Task: estimate the SevenNet-l3i5 (machine-learned potential) result for Au substituting for Ag (next to 10 Ag and 2 As) in Ag8As [I4/mmm] (1 in 24).
Answer: ΔE_sub -0.1 eV

Task: estimate the PET-MAD-S 1.6 (machine-learned potential) result for InAlS2 [I4/mcm].
Answer: lowest optical-branch frequency at the BZ center (negative for an imaginary mode) 22.95 1/cm

Task: estimate the hybrid DFT (HSE06) result for Sn3GeSi2 [Cm] (remark: doubtful).
Answer: calculated minimum direct band gap 0.253 eV

Q: What does DFT-LDA give for the (11-20) facet of InSn [P-6m2] (14.6 Å slab) (remark: doubtful: the cells may differ in a second way, such as a distortion that only some of them made, so their differences needn't come from the stated change)?
A: The work function φ is 4.1 eV.